Simulation summary

Task: estimate the PBEsol result for C substituting for N (site 2 of 3) in Nb4VN5 in P-6m2 (1 in 20).
Answer: electronic density of states near the Fermi level (within about 0.4 eV) 0.236 states/eV per atom

Q: What does HSEsol give for In5Al in Fmmm?
A: The electronic density of states near the Fermi level (within about 0.4 eV) is 0.381 states/eV per atom.

Q: What does HSE06 give for Ge substituting for Si (4-fold site) in La2Au4GaSi3 in P-4m2 (1 in 12)?
A: The electronic density of states near the Fermi level (within about 0.4 eV) is 0.284 states/eV per atom.

Task: estimate the r2SCAN result for Nb2TiMoC4 in I-4m2.
Answer: electronic density of states near the Fermi level (within about 0.4 eV) 0.410 states/eV per atom